Calculations on V4RhAu3 (I4/mmm) with hybrid DFT (HSE06) (remark: doubtful: a missing or small moment may come from starting with too little spin, or none) yield an enthalpy of formation of -0.1 eV/atom. With HISS, we obtain for NiCuAl2 (R3m) (remark: doubtful) a Fermi velocity averaged over the Fermi surface of 8.402 10⁵ m/s. Calculations on ZnIn4P4Se (R3m) with DFT (r2SCAN) (remark: without LO-TO splitting) yield a highest phonon wavenumber at q = 0 (without LO–TO splitting) of 355 cm-1. With hybrid DFT (HSE06), we obtain for In2AlGaNAs3 (Cm) a computed bandgap of 0.6 eV.